| Formula | Case | Functional | Remark | Calculated gap between filled and empty levels [eV] |
|---|---|---|---|---|
| Ta₂PdSe₅ | atomically thin sheet | HSE | doubtful: the step to a band edge, which was taken from another method's bands, may not hold here | 0.000 |